Simulation summary

DFT (r2SCAN) run on Ag4Zn4Al (space group I4/mmm, No. 139) finished: states at the Fermi level = 0.20 per eV per atom
DFT (r2SCAN) run on Ca4ZnIn3 (space group P4/mmm) finished: states at the Fermi level = 0.42 per eV per atom
DFT (r2SCAN) run on YCuAuSi2 (space group I-4m2, No. 119) finished: states at the Fermi level = 0.20 per eV per atom
r²SCAN+rVV10 run on ordered Tl2Te0.5Se2.5 (space group I4/m, No. 87) finished: states at the Fermi level = 0.53 per eV per atom